Computed values

According to optB88-vdW//rev-vdW-DF2, the reaction RhF6* + AlCl2* → RhF5* + AlCl2F* on Al/Rh-terminated RhAl(110) (remark: this method puts whole depositions too far uphill) has a reaction energy relative to isolated adsorbed species, without coadsorbate interactions of -4.08 eV.
At the r2SCAN with HSE06 band edges + a polaron self-interaction correction level, W on Sr's site in cubic SrTiO3 (Pm-3m) (remark: spin-orbit coupling matters here, and is left out; less sure for a partly filled d or f shell; a charge may not be stable; the host's gap is unsure) shows a transition level (4+/3+) above Ev of 2.58 eV and a transition level (4+/3+) below Ec of 0.75 eV.
At the PBEsol ΔSCF on r2SCAN+rVV10 geometries level, a surface Hf atom (bonded to 6 O, and to N of the adsorbate; 1.5 Å below the adsorbate-free surface's top heavy atom) beside intact adsorbed SiMe2(NMe2)2 on hydroxylated monoclinic HfO₂ (1̄11) facet with 2.3 terminal OH and 2.3 μ-OH groups per nm² (0.76 nm⁻² coverage) (remark: its lab check passed, but had no case like this; its calibration, in a metal, may not carry over; less sure for a transition metal in a compound) shows an EB(Hf 4f7/2) (adsorbate-free surface E_vac = 0, calibrated to one experimental line) of 21.19 eV.
According to ωB97M-V//ωB97X-D3(BJ), anion dissociation (WCl₅(NCO)⁻ → WCl₄(NCO)⁻ + Cl, gas phase) (remark: not checked against measurements; far from the other functionals) has a ΔE of dissociation at 0 K of 2.81 eV.
At the harmonic transition-state theory on rev-vdW-DF2 level, the bond scission of adsorbed CHNH that gives CH* and NH* on Si-terminated WSi₂(112) with the tetragonal crystal structure (remark: this method missed its lab check on barriers; the surface itself rearranges) shows a log10 of the forward rate constant in s⁻¹ at 200 °C of 4.4, a log10 of the forward rate constant in s⁻¹ at 300 °C of 5.9, a log10 of the forward rate constant in s⁻¹ at 400 °C of 6.9 and a log10 of the backward rate constant in site⁻¹ s⁻¹ at 300 °C and unit coverages of -4.2.
According to ωB97M-V//ωB97X-D3(BJ), gaseous TaF4(PMe3) (name: tetrafluoro(trimethylphosphine)tantalum) (remark: not checked against measurements) has an adiabatic ionization energy (AIE) of 6.09 eV.
At the HSE06 level, F interstitial in an amorphous In-Ga mixed oxide (In:Ga = 3:1 by moles of metal) (site occupied as fluoride at defect charge -1, F lying 2.02 Å from one Ga and 2.40 and 2.43 Å from two In cations, electron chemical potential at the CBM, ½F₂ reference state) (remark: a learned potential made the glass; not checked against measurements; one site in one model) shows a defect formation energy, q = -1 of -2.44 eV.
According to r²SCAN, H_i in a-In-Ga-Zn-O (In:Ga:Zn = 2:1:1) (model 7 (171 atoms/cell), Fermi level at EC, reservoir ½H₂) (remark: a learned potential made the glass; the activation energy is too high, to judge by measurements) has an E_f + Em (lowest formation energy, long-range migration barrier), q = +1 of -0.18 eV.